Calculated properties

Formula; Symmetry; Case; expt.; Theory; Remark; Result
HCN(a) → CN(a) + H(a) on the Si-terminated (10-12) face of TaSi₂; -; -; -; harmonic transition-state theory on rev-vdW-DF2; "this method missed its lab check on barriers; the surface itself rearranges"; "log10 of the forward rate constant in s⁻¹ (200 °C) 3.6; log10 of the forward rate constant in s⁻¹ (300 °C) 5.4; log10 of the forward rate constant in s⁻¹ (400 °C) 6.7; log10 of the backward rate constant in s⁻¹ (300 °C, per site at unit coverages) 7.4; log10 of the reaction probability per collision from the gas (300 °C) 0.0"
cubic ScAl₃; Pm-3m; interstitial F atom (Fᵢ), in 1 bar HF + 1 bar H₂, provided no compound precipitates; -; r²SCAN+rVV10 on rescaled r²SCAN geometries; not checked against measurements; "log10 of the solubility in F atoms per host atom (100 °C) -12.2; log10 of the solubility in F atoms per host atom (400 °C) -8.5; log10 of the solubility in F atoms per host atom (800 °C) -6.6"
amorphous GaZnO_x (Ga/Zn = 1/1); -; "O atom (bonded to 3 Ga; 2.93 Å from the defect) at an O vacancy holding one H (charge +1; as H on metal; the missing O was bonded to 2 Ga and 2 Zn; nearest metals Ga at 1.8 Å, Zn at 2.0 Å, Ga at 2.5 Å, Zn at 2.7 Å and Zn at 2.9 Å)"; -; DFT (r2SCAN); "not checked against measurements; a learned potential made the glass; without the cell's charged background, about 0.2 eV higher per unit of positive charge; with the core hole its sign may differ"; "initial-state O 1s binding-energy shift (relative to its element's mean in the defect-free film) -0.43 eV; initial-state O 1s binding-energy shift (relative to the same atom without the defect) 0.01 eV"
bixbyite In2O3; Ia-3; Li on In's site, in its lowest form at each charge; -; hybrid DFT (HSE06); not checked against measurements; "lowest principal value of the elastic dipole (positive if it expands the crystal) (charge 0) -9.3 eV; middle principal value of the elastic dipole (positive if it expands the crystal) (charge 0) -1.6 eV; highest principal value of the elastic dipole (positive if it expands the crystal) (charge 0) 1.9 eV"
interstitial H near the interface of amorphous ZrO2 on amorphous Al2O3; -; 0.6 Å into the amorphous Al2O3 from interface 1, bonded to 1 O at charge +1, bonded to 1 Al + 1 Zr at charge -1, Fermi level at the VBM of amorphous ZrO2, against H2 molecules; -; hybrid DFT (HSE06); "one site in one model; not checked against measurements"; "formation energy (charge +1) -3.24 eV; formation energy (charge -1) 4.36 eV"
diamond cubic Si; -; substitutional Na dopant (Na_Si); Si (Fd-3m): defect level below the conduction band = 0.0315 eV (for Na, donor, electrical); DD-RSH-CAM; -; "transition level above valence band (+1/0) 0.42 eV; transition level below conduction band (+1/0) 0.67 eV"
C; Fd-3m; I on C's site, charge +1, no free-carrier scattering, 1e20 defects/cm³; -; PBEsol (partly with r²SCAN force constants) + T-matrix and Boltzmann transport; "the same calculation in r2SCAN missed its lab check on dopants that give free carriers; from a small supercell, whose images affect the defect strongly; the force constants are rough"; "reduction of the lattice thermal conductivity at 300 K 84 %; added thermal resistivity at 300 K 2.3 m K/kW"
one Li atom on suspended graphene with a V2 defect whose 4 dangling-bond atoms are exchanged alternately for N and O; -; -; -; HSE06+rVV10 on r²SCAN+rVV10 geometries; the same calculation in r2SCAN+rVV10 missed its lab check; "binding energy (at its deepest site, against the free atom, positive if bound) 4.09 eV; energy relative to an adatom on the pristine sheet (at its deepest site) -2.77 eV"
reaction Ir(Me-amd)(CO)2(g) + 1/2 [AlI3]2(g) → IrAl(s) + CH3NC(CH3)NCH2(g) + 2 CO(g) + 1/2 H2(g) + 3/2 I2(g); -; Me-amd: N,N'-dimethylacetamidinate; -; ωB97M(2) with measured sublimation enthalpies and rev-vdW-DF2's formation energy of the solid; the same calculation in ωB97M-V missed its lab check; reaction enthalpy at 298 K 4.37 eV
4H-SiC; -; F–vacancy defect pair (F_C–V_Si), 4H polytype, charge 0, spin 1/2, on the hexagonal site of C and the quasi-cubic site of Si, about C1 symmetry, nucleus: C with 4 Si at 1.88 to 1.90 Å, 2.93 Å from the atom with the most spin; -; r²SCAN on HSE06 geometries; in a test radical the isotropic part was over 25% off the all-electron value; "isotropic ¹³C hyperfine coupling a 18.0 MHz; axial ¹³C hyperfine coupling b (A∥ = a + 2b) 5.95 MHz"
C54 TiSi2; Fddd; Ge on Si's site next to a vacancy of Si, in the lowest form on its migration path; -; DFT-PBEsol; "a rival form or path lies close; not checked against measurements"; relaxation volume 1.2 Å³
non-crystalline SiO₂ with 4.1 surface OH groups per square nanometer; -; "reaction [C2F3O2]* + HfCl4 → Cl* + [C2F3O2]HfCl3 at a full inhibitor layer of CF3COOH (bound by CF3COOH + OH* → C2O2F3* + H2O; 3.4 per nm²), 1.45 nm² slab cell, gas phase at 10 Pa"; -; transition-state theory on r²SCAN+rVV10; "not checked against measurements; an unconfirmed saddle; one patch of a glass that a learned potential made; the slab has a lower form; with estimated vibrations"; "log10 of the net rate per site in s⁻¹, ignoring competing reactions (150 °C) -8.4; log10 of the net rate per site in s⁻¹, ignoring competing reactions (250 °C) -7.0; log10 of the net rate per site in s⁻¹, ignoring competing reactions (350 °C) -6.0"
HCHO(a) → CH₂(a) + O(a) on the Si-terminated (110) face of Mo₅Si₃; -; -; -; r²SCAN+rVV10//rev-vdW-DF2; the same calculation in rev-vdW-DF2 missed its lab check; "activation barrier from the adsorbed reactant 1.17 eV; energy of the transition state relative to the gas-phase reactant -0.96 eV"
hydrogen-free a-SiOC containing 9 at.% carbon (Si₄₂C₁₀O₆₄ cell); -; one CO molecule, most favorable site in one cell, center to nearest glass atom 3.23 Å before insertion, shortest contact after insertion 3.12 Å for C–O, no thermal motion; -; r²SCAN+rVV10; "the glass is a bond-switching model; for the intact gas, which may also react with the glass"; "harmonic wavenumber of the guest with the glass held still (highest mode) 2190 cm-1; harmonic wavenumber of the guest with the glass held still (2nd highest mode) 120 cm-1; harmonic wavenumber of the guest with the glass held still (3rd highest mode) 90 cm-1; harmonic wavenumber of the guest with the glass held still (4th highest mode) 70 cm-1; harmonic wavenumber of the guest with the glass held still (5th highest mode) 60 cm-1"
non-crystalline Al₂O₃ with 7.2 surface OH groups per square nanometer; -; "reaction O-H* + Mo(NtBu)2(NMe2)2 → O-Mo(NtBu)2(NMe2)* + HNMe2 (Mo(NtBu)2(NMe2)2 = bis(tert-butylimido)bis(dimethylamido)molybdenum) at a full inhibitor layer of bis(dimethylamino)dimethylsilane (bound by SiMe2(NMe2)2 + H* → SiC4H12N* + C2H7N; 1.8 per nm²), 1.11 nm² slab cell, gas phase at 10 Pa"; -; transition-state theory on ωB97M-V//r²SCAN+rVV10; "not checked against measurements; an unconfirmed saddle; one patch of a glass that a learned potential made; the slab has a lower form; with estimated vibrations"; "log10 of the reverse rate constant in s⁻¹ (250 °C) 8.4; log10 of the reaction probability per collision (250 °C) -13.7"
monoclinic HfO₂; -; Hf-site W (W_Hf), charge +2, atom: Hf with 7 O at 2.03 to 2.21 Å, 3.9 Å from the defect; -; r²SCAN ΔSCF; "such values missed their lab check, which had only other elements; the frozen core may make Hf's shifts 10 to 20% too large"; "core-level Hf 4f binding-energy shift (relative to the perfect crystal) 0.54 eV; initial-state part of the Hf 4f shift (relative to the perfect crystal) 0.55 eV; final-state (screening) part of the Hf 4f shift (relative to the perfect crystal) -0.01 eV"
rock-salt TiC; Fm-3m; Au on Ti's site; -; DFT-PBEsol; not checked against measurements; isotropic principal value of the elastic dipole (positive if it expands the crystal) 5.5 eV
hexagonal Ru; P6₃/mmc; substrate-free layer, 0.41 nm thick, parallel to the (11-20) plane, 3-layer slab; -; PBEsol on rescaled r²SCAN geometries; not checked against measurements; "excess energy over the bulk crystal (0 K) 1.482 eV/atom; excess energy per nominal surface area (0 K) 3.60 J/m²"
gas-phase ligand exchange Ru(C2H5)Cp(CO)2 + Al(CH3)3 → Ru(CH3)Cp(CO)2 + Al(C2H5)(CH3)2; -; -; -; r²SCAN-D4//ωB97X-D3(BJ); not checked against measurements; reaction enthalpy at 298 K 15.1 kJ/mol
amorphous InGaZnO₄ quenched at 270 K/ps; -; "O atom (bonded to 1 In and 3 Zn; 3.08 Å from the defect) at interstitial H (charge -1; as H on metal; nearest metals Ga at 1.6 Å, Zn at 3.0 Å, In at 3.0 Å, Zn at 3.1 Å and Ga at 3.2 Å)"; -; HSE06 on r²SCAN geometries; "such values missed their lab check; a learned potential made the glass; usually not the lowest form at this charge; includes a lasting rearrangement of the glass"; quadrupole coupling C_Q of ¹⁷O 2.04 MHz
gaseous Mo(MeCp)(CO)2; -; name: dicarbonyl(methylcyclopentadienyl)molybdenum; -; ωB97M-V without VV10//ωB97X-D3(BJ); -; dipole moment 3.91 D
Ni3 adsorbed on single-layer 1T-SnS₂; -; lowest energy found, reactions with the surface allowed; -; rev-vdW-DF2; "the same calculation in r2SCAN+rVV10 missed its lab check; an atom lies within the surface; it reacts with the surface, and a lower structure may well be missing; the program warned about an electronic state"; binding energy per atom against free atoms (positive if bound) 4.65 eV
the gas-phase dissociation Ta(NtBu)(OH)3 → Ta(OH)3 + NtBu; -; -; -; PBE0-D3(BJ)//ωB97X-D3(BJ); not checked against measurements; bond dissociation energy at 0 K 5.88 eV
*MoCl₄ → *MoCl₃ + *Cl on Mo(110) predosed with hydrogen to 5.3 atoms nm⁻²; -; slab cell with a surface area of 1.12 nm²; -; optB88-vdW//rev-vdW-DF2; "the same calculation in rev-vdW-DF2 missed its lab check on clean surfaces' barriers; the barrier may be too low, as DFT didn't follow the whole path"; "energy of the transition state relative to the gas-phase reactant -5.32 eV; energy of the transition state less that on the clean surface, both relative to the gas 0.15 eV"
Σ67 (972)[-111] symmetric tilt grain boundary in fcc Al; -; -; -; DFT (r2SCAN); this method missed its lab check; "grain boundary energy 0.627 J/m²; excess volume per area 0.42 Å"
gas-phase reaction MoOI3 → MoOI2 + I; -; -; -; rev-vdW-DF2//PBE0-D3(BJ); not checked against measurements; reaction enthalpy at 298 K 240.1 kJ/mol
surface formed by adsorbing HF on bare GaAs(110) at an areal density of 8.9 nm⁻²; -; removal of one surface atom as GaF3(g), 1.35 nm² slab cell; -; r²SCAN+rVV10; "not checked against measurements; an upper bound"; removal energy (at the easiest site found, with any ligands taken from the surface) 4.12 eV
amorphous In-Ga-Zn oxide (In:Ga:Zn = 4:1:1); -; "In atom (bonded to 6 O; 3.48 Å from the defect) at an O vacancy holding one H (charge -1; as H on metal; the missing O was bonded to 4 In; nearest metals In at 1.8 Å, In at 2.0 Å, In at 2.6 Å, In at 2.8 Å and In at 3.4 Å)"; -; DFT (r2SCAN); "not checked against measurements; a learned potential made the glass; it may ionize in a larger cell; metals trap two of the electrons, and in HSE06 such forms are almost never as stable as charge +1; without the cell's charged background, about 0.2 eV higher per unit of positive charge; with the core hole its sign may differ"; "initial-state In 1s binding-energy shift (relative to its element's mean in the defect-free film) -0.06 eV; initial-state In 1s binding-energy shift (relative to the same atom without the defect) 0.51 eV"
Ga-substituted Si₃Ge (P-4m2, 12.5% of the Ge sublattice, dopant concentration 1.5×10²¹ cm⁻³); -; atomically ordered alloy, neutral dopants on a regular lattice, r2SCAN cell of the dopant-free crystal, SOC off; -; HSE06 on r²SCAN geometries; not checked against measurements; "number of free holes per dopant 1; calculated band gap of the undoped host 0.905 eV"
the gas-phase reaction [AlMe2(OH)]2 → 2 AlMe2(OH); -; -; -; a collision-limit estimate on ωB97M-V//PBE0-D3(BJ); not checked against measurements; "log10 of an upper bound on the high-pressure rate constant in s⁻¹ (200 °C) -4.7; log10 of an upper bound on the high-pressure rate constant in s⁻¹ (300 °C) -0.4; log10 of an upper bound on the high-pressure rate constant in s⁻¹ (400 °C) 2.7"
adsorbed Ti(HCl)(NH)Cl on N/Ti-terminated TiN(100); -; -; -; optB88-vdW//rev-vdW-DF2; the same calculation in rev-vdW-DF2 missed its lab check; formation energy (against Ti(s), HCl(g), NH3(g) and H2(g)) -3.07 eV
surface reaction CH₃C(O)NCH₂(ads) + O(ads) → CH₃C(O)NCH(ads) + OH(ads) on Ir(111); -; -; -; rev-vdW-DF2; -; "C-H distance in the transition state (breaking bond) 1.40 Å; H-O distance in the transition state (forming bond) 1.24 Å; magnitude of the transition state's imaginary frequency (rigid slab) 1556 cm-1; net Bader charge on the adsorbate in the transition state -1.00 e; zero-point correction to the forward barrier -0.17 eV"